Formula, Case, Theory, Remark, "Reaction energy for chemisorption from the gas, with reaction at the surface (negative = exothermic) [eV]"
"F2 on the aminated (001) surface of monoclinic HfO2, carrying 3.8 bridging NH2 and 3.8 bridging OH groups per nm²", "coverage 0.95 per nm², reacted: split into F (on N) and F (on Hf), 1 F-F bond opened", HSE06-D3//r²SCAN+rVV10, "not checked against measurements; the surface is metastable, as it has a lower form; other products may be lower", -4.47
XeF2 on the fully Si–Cl terminated Si(111) surface, "coverage 0.87 per nm², reacted: split into Xe (unbound) and 2 × F (on Si), 2 Xe-F bonds opened", RPBE-D3//r²SCAN+rVV10, not checked against measurements; other products may be lower, -4.16
SiH2Cl2/r-GeO2(110) (clean), "coverage 0.93 per nm², reacted: split into SiHCl2 (on O) and H (on O), 1 Si-H bond opened", rev-vdW-DF2//r²SCAN+rVV10, "not checked against measurements; electrons probably enter the slab's conduction band, so it's sensitive to the cell and method; depends on the slab's thickness; other products may be lower", -1.71
EtOH adsorbed on bare anatase TiO2(001), "coverage 0.78 per nm², reacted: split into C2H5O (on Ti) and H (on O), 1 O-H bond opened", HSE06-D3//r²SCAN+rVV10, "the real surface's reconstruction is left out; the surface is metastable, as it has a lower form; other products may be lower", -2.51